First-principles data

* CaHCl(11-20) surface (P6<sub>3</sub>/mmc), 7.7 Å thin film: PW91 (remark: doubtful: it includes the strain energy of another functional's geometry) surface energy σ 0.5 J/m2
* VN (P6<sub>3</sub>/mmc), O substitutional on N (O<sub>N</sub>), 25% O doping: PBE electronic density of states near the Fermi level (within about 0.4 eV) 0.560 states/eV per atom
* NiAuSn<sub>8</sub> (C222): LDA lowest Γ-point phonon frequency excluding acoustic modes (imaginary reported as negative) 43.62 cm⁻¹
* InAlAsBi (Pmm2): PBEsol calculated E<sub>LUMO</sub> − E<sub>HOMO</sub> 0.000 eV
* GeSn<sub>2</sub>S<sub>3</sub>Se<sub>3</sub> (Cm), two-dimensional (2D) nanosheet, thickness of 2 layers: r2SCAN (remark: doubtful) conduction band minimum below the vacuum level 5.3 eV
* ZnTe, (10-10) film, about 7 Å thick, with O for the outermost Te: PBEsol IP 5.4 eV
* FeCoNi(010) surface (Imm2), 5.2 Å thin film: EAM (force field) surface energy σ 1.8 J/m2
* ordered NiGe<sub>0.5</sub>Si<sub>0.5</sub>(100) surface (Pmn2<sub>1</sub>), 8.5 Å thin film: PBE surface energy σ 1.6 J/m2
* Na4ZnCdS4 (I222), (001) surface, 21.8 Å film: HSE06@PBE calculated energy band gap 3.1 eV
* FeS (P4/nmm): LDA (VWN) electronic density of states near the Fermi level (within about 0.4 eV) 0.598 states/eV per atom
* GeSb<sub>2</sub>Te<sub>4</sub> (R-3m), Sn substitutional on Sb (Sn<sub>Sb</sub>), 1 in every 8 substituted: PBEsol electronic density of states near the Fermi level (within about 0.4 eV) 0.415 states/eV per atom
* Mo(111) surface (Im-3m), 6.3 Å thin film: revPBE (remark: doubtful: it includes the strain energy of another functional's geometry) surface energy σ 3.0 J/m2; vs expt.: Mo (Im-3m): mean surface energy 1.96 J/m² (at melting point)
* 3R-LaCuO<sub>2</sub>(11-20) surface, 7.7 Å thin film: PBE average nearest-neighbour interatomic distance 1.936 Å, film thickness t from the outermost nuclear positions 5.488 Å, shortest nearest-neighbor distance 1.804 Å
* TiTaC (Imma), (110) surface, 4.3 Å film: r2SCAN electron work function 4.2 eV
* ordered GaAs<sub>0.8</sub>Sb<sub>0.2</sub>(100) surface (Imm2), 6.1 Å thin film: PBEsol surface energy σ 0.7 J/m2
* In4AlP5 (I-4), Te substituting for P (next to 4 In), 1 in 15: r2SCAN+D3(BJ) (remark: doubtful: it includes the strain energy of another functional's geometry) ΔE<sub>sub</sub> 1.3 eV
* B2 NiAl (Pm-3m): PBEsol electronic density of states near the Fermi level (within about 0.2 eV) 0.413 states/eV per atom, Fermi-surface average of v<sub>F</sub> 7.360 10⁵ m/s
* InGa2As2Sb (P3m1), neutral Sb-on-In antisite, 24-atom cell: PBEsol avg. 1NN radial relaxation around the defect (+ outward, − inward) 0.116 Å, largest displacement magnitude among host-lattice atoms 0.160 Å
* Ga2Al2SiO8 (C2/m), (001) surface, 22.5 Å film: PBEsol (remark: doubtful: it includes the strain energy of another functional's geometry) surface energy σ 2.0 J/m2
* Mg6SiSnGe (Imm2): PBEsol+D3 volume per atom 22 A^3/atom
* MgAu<sub>2</sub>TiGe<sub>2</sub>(11-20) surface (R3m), 8.6 Å thin film: PBEsol average nearest-neighbour interatomic distance 2.619 Å, film thickness t from the outermost nuclear positions 6.772 Å, shortest nearest-neighbor distance 2.565 Å
* Ge3Si (R-3m), neutral Ge-on-Si antisite, 32-atom cell: PBE avg. 1NN radial relaxation around the defect (+ outward, − inward) 0.038 Å, largest displacement magnitude among host-lattice atoms 0.044 Å
* ordered Cd<sub>0.6</sub>Hg<sub>0.4</sub>Se(100) surface (I-4m2), 6.5 Å thin film: PBEsol calculated energy band gap 1.0 eV
* Sb<sub>4</sub>S<sub>3</sub>SeTe<sub>2</sub>, neutral vacant Te site (Va<sub>Te</sub>) (6-fold site) in a sheet, 20-atom host supercell: PBE (remark: doubtful) electron work function 4.5 eV